At the GGA-PBEsol level, intergranular diffusion of Re along the Σ9 (114)[1-10] symmetric tilt boundary in bcc Mo (remark: the same calculation in r2SCAN missed its lab check) shows a diffusion barrier of the Re interstitial or interstitialcy along [1-10] of 1.06 eV and a diffusion barrier of the Re interstitial or interstitialcy along [22-1] of 1.18 eV.